Calculated properties

| crystal | symmetry | system | method | remark | result |
|---|---|---|---|---|---|
| ordered Cd0.6Zn0.4Te | I-4m2, No. 119 | (100) surface plane, d_slab = 6.7 Å | HSE | - | electron affinity 3.40 eV |
| Y3PdIn2Al3 | P-62m, No. 189 | (10-10) surface plane, d_slab = 12.3 Å | HISS | doubtful: it includes the strain energy of another functional's geometry | specific surface energy 1.30 J/m2 |
| Ta3WMo2 | - | (100) surface slab, roughly 9 angstroms thick, using the ordered phase's crystallographic axes, outermost molybdenum atoms replaced by ruthenium | HSE | - | calculated band gap Eg 0.00 eV |
| CuH6N2Br | C2/c, No. 15 | Pb substitutional on Cu (Pb_Cu), 1 in every 4 substituted | r²SCAN+rVV10 | - | energy of substitution 0.69 eV |